DFT results

Crystal & Space group & Theory & Result \\
\hline
Cd₁₇Tl₂ & R-3m & Meep, on r2SCAN & extinction ratio of the wire grid at 248 nm 8.8 dB; 248 nm transmittance as a wire-grid polarizer 41 % \\
alpha-VIr & - & DFT (r2SCAN) & elastic shear modulus 132 GPa; Young's modulus (Y) 342 GPa \\